First-principles data

V_Si near the interface of SiO₂ on the polar faces of 4H-SiC, 4H-SiC(0001) Si face against SiO₂, interface 1, 3.2 Å into the 4H-SiC, 4 C nearest neighbours by HISS (remark: one site in one model; a metastable level in HSE06; the defect moves or rebonds away from this site; the same calculation in HSE06 missed its lab check) -> thermodynamic charge-state transition energy (+1/0) measured from the valence band top of 4H-SiC 2.73 eV, thermodynamic charge-state transition energy (0/-1) measured from the valence band top of 4H-SiC 1.29 eV